Calculated properties

PET-OMat-S (machine-learned potential) run on Ni₂PSb₂Cl (No. 4) finished: GH = 31.58 GPa, Hill Young's modulus EH = 83.69 GPa, VRH Poisson's ratio = 0.325, polycrystalline longitudinal elastic wave velocity vl = 4.340 km/s, polycrystalline shear wave velocity = 2.210 km/s, Debye temperature (elastic) = 279.9 K
rVV10 run on carbon disulfide (CS₂) (No. 136) finished: GH = 1.79 GPa, Hill Young's modulus EH = 4.98 GPa, elastic tensor component C11 = 7.88 GPa, elastic tensor component C12 = 7.40 GPa, elastic tensor component C13 = 6.76 GPa
MACE-MPA-0 (machine-learned potential) run on intermetallic WIr₃Ni₄ (No. 139) finished: GH = 114.0 GPa, Hill Young's modulus EH = 300.5 GPa, elastic tensor component C11 = 406.5 GPa, elastic tensor component C12 = 231.1 GPa, elastic tensor component C13 = 217.1 GPa, elastic tensor component C33 = 344.1 GPa
PET-OMat-S (machine-learned potential) run on FeNi6Sb (P4/mmm) finished: GH = 74.21 GPa, Hill Young's modulus EH = 195.3 GPa, elastic tensor component C11 = 257.9 GPa, elastic tensor component C12 = 132.8 GPa, elastic tensor component C13 = 144.4 GPa, elastic tensor component C33 = 231.9 GPa
PET-OMat-S (machine-learned potential) run on Co2Pt4AuPd (P4mm) finished: GH = 62.42 GPa, Hill Young's modulus EH = 168.6 GPa, elastic tensor component C11 = 331.3 GPa, elastic tensor component C12 = 100.9 GPa, elastic tensor component C13 = 148.4 GPa, elastic tensor component C33 = 240.4 GPa
MACE-MPA-0 (machine-learned potential) run on BaCaY4O8 (F-43m) finished: GH = 38.61 GPa, Hill Young's modulus EH = 103.4 GPa, elastic tensor component C11 = 142.6 GPa, elastic tensor component C12 = 89.71 GPa, elastic tensor component C44 = 49.79 GPa, VRH Poisson's ratio = 0.339
DFT (r2SCAN) run on mercury indium oxide (HgIn₂O₄) (No. 227) finished: GH = 40.76 GPa, Hill Young's modulus EH = 111.6 GPa, elastic tensor component C11 = 174.8 GPa, elastic tensor component C12 = 124.7 GPa, elastic tensor component C44 = 56.46 GPa
PET-OMat-S (machine-learned potential) run on barium molybdenum oxide (Ba₃Mo₂O₉) (No. 166) finished: GH = 46.97 GPa, Hill Young's modulus EH = 119.2 GPa, elastic tensor component C11 = 182.8 GPa, elastic tensor component C12 = 59.57 GPa, elastic tensor component C13 = 44.50 GPa, elastic tensor component C33 = 128.5 GPa
PET-OMAD-S (machine-learned potential) run on Mg₂Sn₄CN (No. 164) finished: GH = 24.30 GPa, Hill Young's modulus EH = 63.32 GPa, elastic tensor component C11 = 111.5 GPa, elastic tensor component C12 = 40.40 GPa, elastic tensor component C13 = 33.83 GPa, elastic tensor component C33 = 63.27 GPa
PET-OMat-S (machine-learned potential) run on intermetallic Mn₄Co₃Fe (No. 123) finished: GH = 96.11 GPa, Hill Young's modulus EH = 242.4 GPa, elastic tensor component C11 = 262.6 GPa, elastic tensor component C12 = 124.2 GPa, elastic tensor component C13 = 122.3 GPa, elastic tensor component C33 = 258.9 GPa
PET-OMat-S (machine-learned potential) run on intermetallic TiTaMo₄ (No. 65) finished: GH = 79.80 GPa, Hill Young's modulus EH = 213.1 GPa, VRH Poisson's ratio = 0.335, polycrystalline longitudinal elastic wave velocity vl = 5.536 km/s, polycrystalline shear wave velocity = 2.757 km/s, Debye temperature (elastic) = 364.4 K
MACE-MPA-0 (machine-learned potential) run on Na₂CuSbS₄ (No. 38) (remark: doubtful: it relaxed to a cell whose proportions differ from the given one's by over 8%) finished: GH = 5.62 GPa, Hill Young's modulus EH = 15.80 GPa, VRH Poisson's ratio = 0.405, polycrystalline longitudinal elastic wave velocity vl = 3.477 km/s, polycrystalline shear wave velocity = 1.388 km/s, Debye temperature (elastic) = 158.9 K
DFT-PBEsol run on LAO (LaAlO₃) (No. 11) finished: GH = 59.73 GPa, Hill Young's modulus EH = 154.6 GPa, VRH Poisson's ratio = 0.294, polycrystalline longitudinal elastic wave velocity vl = 6.323 km/s, polycrystalline shear wave velocity = 3.416 km/s
PET-OMat-S (machine-learned potential) run on CoAuCu2In8 (I4/mmm) finished: GH = 23.32 GPa, Hill Young's modulus EH = 61.81 GPa, elastic tensor component C11 = 86.87 GPa, elastic tensor component C12 = 47.11 GPa, elastic tensor component C13 = 41.95 GPa, elastic tensor component C33 = 94.79 GPa
DFT-PBEsol run on Ag₂MgSnSTe₃ (No. 9), in the unit cell of Ag₂CdSnSTe₃ finished: GH = 13.17 GPa, Hill Young's modulus EH = 35.72 GPa, VRH Poisson's ratio = 0.356, polycrystalline longitudinal elastic wave velocity vl = 3.330 km/s, polycrystalline shear wave velocity = 1.575 km/s, Debye temperature (elastic) = 169.3 K
PET-OMat-S (machine-learned potential) run on iridium aluminum boride (Ir₂AlB) (No. 63) finished: GH = 104.5 GPa, Hill Young's modulus EH = 275.2 GPa, VRH Poisson's ratio = 0.317, polycrystalline longitudinal elastic wave velocity vl = 5.252 km/s, polycrystalline shear wave velocity = 2.717 km/s, Debye temperature (elastic) = 391.4 K
SevenNet-0 (machine-learned potential) run on TiAgCu2 (Pmm2) finished: GH = 23.79 GPa, Hill Young's modulus EH = 66.80 GPa, VRH Poisson's ratio = 0.404, polycrystalline longitudinal elastic wave velocity vl = 4.315 km/s, polycrystalline shear wave velocity = 1.730 km/s, Debye temperature (elastic) = 237.7 K
DFT-PBEsol run on sodium cadmium bromide (Na₂CdBr₄) (No. 65) finished: GH = 9.05 GPa, Hill Young's modulus EH = 22.69 GPa, median ħω of optical transitions = 7.777 eV, VRH Poisson's ratio = 0.254, polycrystalline longitudinal elastic wave velocity vl = 2.646 km/s
MACE-MPA-0 (machine-learned potential) run on HfTi2VN4 (Cm) finished: GH = 130.8 GPa, Hill Young's modulus EH = 332.5 GPa, highest Γ-point phonon frequency of the simulation cell = 549.9 cm^-1, VRH Poisson's ratio = 0.271, polycrystalline longitudinal elastic wave velocity vl = 7.229 km/s, polycrystalline shear wave velocity = 4.052 km/s
PET-OMAD-S (machine-learned potential) run on intermetallic MgRh₄In₃ (No. 65) finished: GH = 70.38 GPa, Hill Young's modulus EH = 182.4 GPa, VRH Poisson's ratio = 0.296, polycrystalline longitudinal elastic wave velocity vl = 4.873 km/s, polycrystalline shear wave velocity = 2.624 km/s, Debye temperature (elastic) = 347.2 K
PET-OMat-S (machine-learned potential) run on nickel gallium sulfide (Ni₂GaS₃) (No. 9) finished: GH = 19.14 GPa, Hill Young's modulus EH = 53.63 GPa, VRH Poisson's ratio = 0.401, polycrystalline longitudinal elastic wave velocity vl = 5.070 km/s, polycrystalline shear wave velocity = 2.061 km/s, Debye temperature (elastic) = 268.1 K
PET-OMat-S (machine-learned potential) run on In6P3AsSb2 (P3m1) finished: GH = 21.78 GPa, Hill Young's modulus EH = 56.51 GPa, elastic tensor component C11 = 78.25 GPa, elastic tensor component C12 = 30.16 GPa, elastic tensor component C13 = 28.56 GPa, elastic tensor component C33 = 87.50 GPa
rigid-ion Morse (force field) run on SrCa4O5 (C2/m) finished: GH = 59.34 GPa, Hill Young's modulus EH = 150.4 GPa, VRH Poisson's ratio = 0.268, polycrystalline longitudinal elastic wave velocity vl = 6.993 km/s, polycrystalline shear wave velocity = 3.939 km/s, Debye temperature (elastic) = 538.3 K
SevenNet-l3i5 (machine-learned potential) run on CuInSn6 (R-3) (remark: doubtful: it relaxed to a cell whose proportions differ from the given one's by over 8%) finished: GH = 5.19 GPa, Hill Young's modulus EH = 14.97 GPa, elastic tensor component C11 = 56.06 GPa, elastic tensor component C12 = 42.21 GPa, elastic tensor component C13 = 36.33 GPa, elastic tensor component C33 = 47.41 GPa
MACE-MPA-0 (machine-learned potential) run on indium gallium aluminum antimonide (InGaAl₂Sb₄) (No. 16) (remark: doubtful: the cell is unstable against strain in DFT) finished: GH = 12.07 GPa, Hill Young's modulus EH = 33.41 GPa, VRH Poisson's ratio = 0.384, polycrystalline longitudinal elastic wave velocity vl = 3.267 km/s, polycrystalline shear wave velocity = 1.416 km/s, Debye temperature (elastic) = 162.8 K
MACE-MPA-0 (machine-learned potential) run on intermetallic W₂PtAl₃ (No. 166) finished: GH = 62.67 GPa, Hill Young's modulus EH = 174.7 GPa, elastic tensor component C11 = 346.4 GPa, elastic tensor component C12 = 259.2 GPa, elastic tensor component C13 = 216.4 GPa, elastic tensor component C33 = 400.3 GPa
PET-MAD-S 1.6 (machine-learned potential) run on strontium bismuth bromide (Sr₄BiBr₅) (No. 12) finished: GH = 9.30 GPa, Hill Young's modulus EH = 23.12 GPa, VRH Poisson's ratio = 0.243, polycrystalline longitudinal elastic wave velocity vl = 2.572 km/s, polycrystalline shear wave velocity = 1.499 km/s, Debye temperature (elastic) = 146.7 K
PET-OMat-S (machine-learned potential) run on intermetallic FeIrZn₄ (No. 12) finished: GH = 51.47 GPa, Hill Young's modulus EH = 137.1 GPa, highest Γ-point phonon frequency of the simulation cell = 240.7 cm^-1, VRH Poisson's ratio = 0.332, polycrystalline longitudinal elastic wave velocity vl = 4.474 km/s, polycrystalline shear wave velocity = 2.244 km/s
MACE-MPA-0 (machine-learned potential) run on ordered Nb₀.₇₅Ta₀.₂₅Ti (No. 123) (remark: doubtful: it relaxed to a cell whose proportions differ from the given one's by over 8%) finished: GH = 16.02 GPa, Hill Young's modulus EH = 45.74 GPa, elastic tensor component C11 = 114.4 GPa, elastic tensor component C12 = 104.5 GPa, elastic tensor component C13 = 88.67 GPa, elastic tensor component C33 = 162.6 GPa
PET-OMat-S (machine-learned potential) run on intermetallic Hf₅Mn₃ (No. 123) finished: GH = 34.36 GPa, Hill Young's modulus EH = 93.90 GPa, elastic tensor component C11 = 227.1 GPa, elastic tensor component C12 = 71.67 GPa, elastic tensor component C13 = 75.30 GPa, elastic tensor component C33 = 166.1 GPa
PET-MAD-S 1.6 (machine-learned potential) run on KBiHf2O6 (R3) finished: GH = 73.59 GPa, Hill Young's modulus EH = 181.6 GPa, elastic tensor component C11 = 230.9 GPa, elastic tensor component C12 = 84.67 GPa, elastic tensor component C13 = 56.60 GPa, elastic tensor component C33 = 180.4 GPa
DFT-PBEsol run on intermetallic CsKZnPb (No. 40), in the unit cell of CsKCdPb finished: GH = 4.02 GPa, Hill Young's modulus EH = 10.57 GPa, VRH Poisson's ratio = 0.316, polycrystalline longitudinal elastic wave velocity vl = 1.841 km/s, polycrystalline shear wave velocity = 0.954 km/s